Crystal	Symmetry	System	Method	Remark	Result
adsorbate-free Ru(0001)	-	band of the Ti-Cl stretch of Cl bonded to Ti (mixed with the symmetric Ru-Ti stretch of Ti bonded to Cl and three Ru; one mode per cell) at the reacting site after the step TiCl2* → TiCl* + Cl* (earlier: TiCl4 dissociates at its bond to Cl, then the fragment gives Cl to the face), 1.0 nm² cell	r2SCAN+rVV10	such values missed their lab check in r2SCAN+rVV10; the product may have lower forms	harmonic frequency ω 455 cm^-1
Re	No. 194	substitutional La solute on the Re site at the (0001) deformation fault (I2)	RPBE on r2SCAN geometries	not checked against measurements; the reference site may not be converged	E_seg at the site nearest the fault plane, negative for binding -0.481 eV